Computed values

Crystal  Space group  System  Method  Remark  Result
[Ni(C3H4N2)(H2O)5]²⁺ complex in water  -  octahedral, triplet, ligand bound by 1 ring N, protonated at ring N; ligand, in any protonation state: imidazole  B3LYP-D4/C-PCM with no outer waters  -  highest harmonic vibrational frequency 3826 cm^-1
Si0.5Ge0.5(100)-(2×1) surface, each dimer atom capped by one Cl  -  etch step (*Ge)GeCl3 + Cl(g) → *Ge• + GeCl4(g) (Cl• breaking the last Ge-Ge back bond; once the site has reacted with 2 Cl2), initial bond lengths of one Ge at the site: Ge–Cl 2.17, 2.17 and 2.18 Å, Ge–Ge 2.57 Å, 1.22 nm² surface cell  HSE06-D3(BJ)//r²SCAN+rVV10  not checked against measurements; includes the strain of a crowded layer; one random arrangement of the alloy; without the halogen atom's spin-orbit coupling  adsorption energy before reaction (negative if bound) -0.30 eV; E_rxn, isolated reactants to isolated products -3.11 eV; final-state energy before desorption, relative to the separated reactants -3.55 eV
gaseous MoMe3⁻  -  anion of: trimethylmolybdenum  ωB97M-V//ωB97X-D3(BJ)  a ground state's spin is unsure  spin degeneracy of the electronic ground state 5
Ru(0001) with 4.0 Cl per nm² on its terrace  -  etch step *RuCl2 + *Cl → RuCl3(g) (the Ru is an adatom, and takes Cl from the terrace), 1.01 nm² cell  r²SCAN+rVV10  not checked against measurements; a structure isn't fully relaxed; other bonds change too; the open-shell product is less sure  desorption energy of the gaseous product relative to its most stable adsorbed state found 5.01 eV
Al2IrLi  #225  -  LAK  not checked against measurements  specific Sharvin conductance, (001) plane 0.891 ×10¹⁵ S/m²; specific Sharvin conductance, (110) plane 0.883 ×10¹⁵ S/m²; specific Sharvin conductance, (111) plane 0.871 ×10¹⁵ S/m²; direction-averaged specific Sharvin conductance 0.887 ×10¹⁵ S/m²
H-covered 4H-SiC(0001)  -  reaction SiH2Cl2(g) + H* → SiH2Cl* + HCl(g) (exchange with a surface group; the two bonds swap partners) at a surface Si atom, 0.98 nm² cell  RPBE//r²SCAN+rVV10  not checked against measurements  activation barrier relative to the adsorbed state 3.41 eV; ETS − E(separated reactants) 3.52 eV; Eb,rev referenced to the adsorbed products 2.08 eV; maximum uphill energy along the full pathway through desorption, from any state to any later one 3.52 eV
La-substituted polar orthorhombic HfO2 with La on 6.25% of cation sites and 1.56% of the O sites vacant to compensate it  -  single-domain (111) epitaxial film at -2% in-plane biaxial strain, single Hf30La2O63 SQS, 1 ∥ long axis, 3 ∥ polarization defined relative to the fluorite phase  DFT-LDA  not checked against measurements  d33,f (clamped film, out-of-plane) -4.19 pm/V
gas-phase reaction Cr(acac)3 → Cr(acac)2 + acac  -  acac: acetylacetonato  PBE0-D3(BJ)  -  r(Cr-O), leaving ligand, reactant geometry 1.967 angstrom; sum of Wiberg-Mayer bond orders to the leaving ligand 0.79; sum of Bader atomic charges over the leaving ligand in the reactant -0.66 e; electronic dissociation energy to unrelaxed fragments 485 kJ mol⁻¹